Computed values

AM05 gives vanadium on the Si site in willemite-II trisilicon tetranitride (substituted fraction x = 1/12) (remark: doubtful: it includes the strain energy of another functional's geometry) a substitution energy E$_{sub}$ of 1.67 eV.